compound	symmetry	case	theory	magnetic moment per atom [μB/atom]
orthorhombic SnNiSbF₇	Cmcm, No. 63	-	r²SCAN	0.36
HfVS₄	-	2D slab, +4% biaxial strain in its plane	GGA-PBEsol	0.17
hexagonal TiZn₂	P6₃/mmc, No. 194	-0.5% uniaxial strain along [11-20]	GGA-PBE	0.41
hexagonal RbHg₃CoF₉	P6̄c2, No. 188	-	PBE+U	0.21
tetragonal Sr₃MgFe₂O₆	P4/mmm, No. 123	-	GGA-PBEsol	0.53
Li4V2Ga	Pbam	-	GGA-PBE	0.00
MnGe2Cr2O6	Pnnm	-	PBE+U	0.27
rhombohedral Ni₃CoN	R3m, No. 160	-	GGA-PBEsol	0.05